At the DFT-PBEsol level, Al₃Cu₂Nb (P4/mmm) shows a near-Fermi-level density of states (DOS, window half-width ≈ 0.2 eV) of 0.390 states/eV per atom, a Hill shear modulus of 58.21 GPa, a Hill Young's modulus EH of 153.4 GPa, a second-order elastic constant C11 of 210.3 GPa, a second-order elastic constant C12 of 99.69 GPa and a second-order elastic constant C13 of 119.8 GPa.
At the DFT (r2SCAN) level, CuInZr (P6₃/mmc) (on the lattice of ZrAuIn) shows a near-Fermi-level density of states (DOS, window half-width ≈ 0.2 eV) of 0.331 states/eV per atom, an unscreened plasma energy averaged over polarisation directions of 3.010 eV, a Drude plasma frequency for light polarized in the basal plane of 3.134 eV, a c-axis Drude plasma frequency of 2.745 eV, a directionally averaged resistivity–mean free path product of 27.86 10⁻¹⁶ Ω m² and a basal-plane resistivity scaling figure of merit (ρ0λ) of 25.66 10⁻¹⁶ Ω m².